r2SCAN+rVV10 run on NaCr₄Tc(CO)₂₀(C₂HNF₂)₃(CN)F₂ in P1, no. 1 finished: V/N = 13.3 Å³ per atom